{"formula": "wet-etch step in which H₃PO₄ in water breaks the Ge-O bond of the GeO₂ cluster model Ge(OH)F₂-OGe(OH)₃", "case": "3 additional explicit water molecules, 1 M etchant, associative mechanism", "xc": "ωB97M-V/C-PCM//B3LYP-D4", "remark": "this method missed its lab check", "G(INT3, adduct) − G(separated reactants) at 25 °C [kJ/mol]": -10.3, "free energy of the adduct INT4 relative to the isolated reactants at 25 °C [kJ/mol]": 8.8, "G_rel of the 5th TS (Ge-O bond scission, T = 25 °C, referenced to separated reactants) [kJ/mol]": 10.4, "ΔG(separated reactants → product complex) at 25 °C [kJ/mol]": 9.7}
{"formula": "aqueous cleavage of the B-N bond of B(NH2)(OH)-NHB(NH2)2 (a cluster model of boron nitride) by acid hydrolysis with H3O⁺", "case": "3 additional explicit water molecules, 1 M etchant, associative mechanism", "xc": "ωB97M-V/C-PCM//B3LYP-D4", "remark": "this method missed its lab check", "G(INT3, adduct) − G(separated reactants) at 25 °C [kJ/mol]": -50.9, "TS4 Gibbs energy ΔG referenced to the separate reactants at 25 °C (B–N bond rupture) [kJ/mol]": -11.0, "ΔG(separated reactants → product complex) at 25 °C [kJ/mol]": -38.3}
{"formula": "Si-N cleavage reaction in silicon nitride wet etching by aqueous OH⁻ (model cluster Si(NH₂)F₂-N(SiH₃)₂)", "case": "3 additional explicit water molecules, 1 M etchant, associative mechanism", "xc": "r²SCAN-D4/SMD//B3LYP-D4", "remark": "this method missed its lab check", "G(INT3, adduct) − G(separated reactants) at 25 °C [kJ/mol]": -59.0, "free energy of the adduct INT4 relative to the isolated reactants at 25 °C [kJ/mol]": -4.0, "G_rel of the 5th TS (Si-N bond scission, T = 25 °C, referenced to separated reactants) [kJ/mol]": -2.1, "ΔG(separated reactants → product complex) at 25 °C [kJ/mol]": -74.6}
{"formula": "hydrolytic cleavage of the silicon–oxygen bond of the SiO₂ model compound SiF₃-OSi(OH)₃ facilitated by aqueous NH₃", "case": "3 additional explicit water molecules, 1 M etchant, associative mechanism", "xc": "ωB97M-V/SMD//B3LYP-D4", "remark": "this method missed its lab check", "G(INT3, adduct) − G(separated reactants) at 25 °C [kJ/mol]": -25.4, "Gibbs free energy of the fourth transition state (3 H transfers) relative to the separated reactants at 25 °C [kJ/mol]": 14.8, "free energy of the adduct INT4 relative to the isolated reactants at 25 °C [kJ/mol]": 3.6, "G_rel of the 5th TS (Si-O bond scission, T = 25 °C, referenced to separated reactants) [kJ/mol]": 7.1, "ΔG(separated reactants → product complex) at 25 °C [kJ/mol]": -42.2}